DFT results

crystal & symmetry & system & functional & result \\
\hline
Hf$_{3}$S$_{4}$Te$_{2}$ & P3m1, #156 & substitutional Ta impurity at the Hf site (Ta$_{Hf}$) (site 2 of 3), 1/12 substitution & rVV10 & DOS within ~0.4 eV of E$_{F}$ 0.311 states/eV per atom \\
Ba2AgZn4Al3 & P-4m2 & Cd substituting for Ag, 1 in 4 & GGA-PBEsol & DOS within ~0.4 eV of E$_{F}$ 0.546 states/eV per atom \\
MoZr$_{2}$HfN$_{4}$ & P3m1, #156 & substitutional Ti impurity at the Hf site (Ti$_{Hf}$), 1/4 substitution & r2SCAN+SOC & DOS within ~0.4 eV of E$_{F}$ 0.500 states/eV per atom \\
IrNb$_{2}$HfO$_{8}$ & Cmmm, #65 & neutral Hf on the Nb site (Hf$_{Nb}$), simulation box of 24 atoms & r2SCAN meta-GGA & DOS within ~0.4 eV of E$_{F}$ 0.084 states/eV per atom \\
Zn$_{3}$CuNb$_{2}$ & P6$_{3}$/mmc, #194 & neutral Nb vacancy defect (Vac$_{Nb}$), simulation box of 36 atoms & r2SCAN+D3(BJ) & DOS within ~0.4 eV of E$_{F}$ 0.643 states/eV per atom \\
BiCa$_{8}$Sb$_{5}$ & I$\bar{4}$, #82 & neutral Ca self-interstitial (Ca$_{i}$), simulation box of 28 atoms & MS-PBEl & DOS within ~0.4 eV of E$_{F}$ 0.427 states/eV per atom \\
TiCu2Al & P2/m & neutral Al-on-Ti antisite, 36-atom cell & HSE06 hybrid DFT & DOS within ~0.4 eV of E$_{F}$ 0.512 states/eV per atom \\
Sc2VRh5B2 & P4/mbm & - & r2SCAN meta-GGA & DOS within ~0.4 eV of E$_{F}$ 0.391 states/eV per atom; spin polarization near the Fermi level 38.92 %; highest spin moment of any atom 1.330 μ_B \\